DFT results

Within GGA-PBEsol, FeB-type YNi (+2.25% biaxial strain parallel to (100), zero out-of-plane strain) is found to have a density of states within about 0.2 eV of the Fermi level of 0.771 states/eV per atom, an energy relative to the unstrained cell of 11.05 meV/atom and a mean in-plane stress, positive in tension of 3.978 GPa. cubic zirconium monotelluride [No. 225] was studied in GGA-PBEsol, where its density of states within about 0.2 eV of the Fermi level equals 0.974 states/eV per atom. B2NSb [P-4m2] was studied in r²SCAN, where its density of states within about 0.2 eV of the Fermi level equals 0.346 states/eV per atom and its mean Fermi velocity equals 6.438 10⁵ m/s. orthorhombic SbBN2 [No. 51] (using the AlBN2 cell parameters) was studied in vdW-DF, where its density of states within about 0.2 eV of the Fermi level equals 0.345 states/eV per atom. CsCl-type InLa was studied in r²SCAN+SOC, where its density of states within about 0.2 eV of the Fermi level equals 0.468 states/eV per atom and its mean Fermi velocity equals 4.123 10⁵ m/s. Within GGA-PBE, titanium nitride (+2.25% biaxial strain parallel to (001), zero out-of-plane strain) is found to have a density of states within about 0.2 eV of the Fermi level of 0.455 states/eV per atom, a mean Fermi velocity of 6.631 10⁵ m/s, an energy relative to the unstrained cell of 19.14 meV/atom and a mean in-plane stress, positive in tension of 13.65 GPa. Within rSCAN, rhombohedral Sr-Cu-Ga compound SrCu2Ga [No. 166] is found to have a density of states within about 0.2 eV of the Fermi level of 0.443 states/eV per atom and a mean Fermi velocity of 6.650 10⁵ m/s. tetragonal ZrHfCN [No. 123] was studied in LDA (VWN), where its density of states within about 0.2 eV of the Fermi level equals 0.237 states/eV per atom and its mean Fermi velocity equals 8.429 10⁵ m/s. Within GGA-PBE, monoclinic hafnium titanium silicide HfTi3Si4 [No. 6] ([001] axis strained uniaxially by +1.2%) is found to have a density of states within about 0.2 eV of the Fermi level of 0.293 states/eV per atom. Within GGA-PBEsol, nickel is found to have a density of states within about 0.2 eV of the Fermi level of 1.643 states/eV per atom, a mean Fermi velocity of 2.886 10⁵ m/s, a spin polarisation near the Fermi level of -78.91 %, a shear modulus (Hill average) of 108.7 GPa, a Young's modulus (Hill average) of 281.8 GPa and an elastic constant C11 of 320.5 GPa. In the lab, Ni (Fm-3m) shows a shear modulus of 80 GPa, a Young's modulus of 205 GPa (bulk) and a C11 of 247 GPa (fcc, 300 K). monoclinic iridium platinum nickel silicide IrPt2NiSi4 [No. 6] was studied in LAK, where its density of states within about 0.2 eV of the Fermi level equals 0.228 states/eV per atom. Pd3CoSe2Te2 [P3m1] (-1.2% biaxial strain in the (0001) plane) was studied in r²SCAN+rVV10, where its density of states within about 0.2 eV of the Fermi level equals 0.638 states/eV per atom.